crystal, symmetry, system, method, remark, result
3C-SiC, F-43m, "O on C's site, 3C polytype, charge +1, spin 1/2, about Td symmetry, nucleus: C with 4 Si at 1.88 to 1.89 Å, 3.5 Å from the atom with the most spin, mean of 12 alike", PBEsol on HSE06 geometries, the cell is far too small for this state, isotropic HFCC for ¹³C 1.68 MHz; dipolar ¹³C hyperfine coupling constant T (A∥ = a_iso + 2T) -0.02 MHz; atomic spin population (Voronoi partitioning) 0.002 electrons
diamond (carbon), -, "Cᵢ, charge -1, spin 1/2, about C2v symmetry, nucleus: C with 4 C at 1.56 to 1.58 Å, 2.56 Å from the atom with the most spin, mean of 2 alike", HSE, -, isotropic HFCC for ¹³C 9.63 MHz; dipolar ¹³C hyperfine coupling constant T (A∥ = a_iso + 2T) 0.92 MHz; atomic spin population (Voronoi partitioning) 0.008 electrons; s-orbital spin population in the atom's PAW sphere 0.001 electrons; net p-electron spin within the atom's projector augmented-wave sphere -0.001 electrons